- CoZnOTe (P3m1): CHGNet 0.3.0 (machine-learned potential) compression modulus 41 GPa
- MnN (manganese mononitride) (#139): PW91 total magnetic moment per atom 0.00 μB/atom